Q: What does r2SCAN give for CuScF5 [C2/c]?
A: The C11 is 199 GPa, the C12 is 39.9 GPa, the C13 is 70.2 GPa, the C22 is 113 GPa, the C23 is 83.1 GPa and the C33 is 179 GPa.

Q: What does r2SCAN give for Y2NiRhAl [Imm2]?
A: The spectral width of the indefinite-permittivity range is 0.00 eV and the average interband ε₂ between 800 and 2500 nm is 32.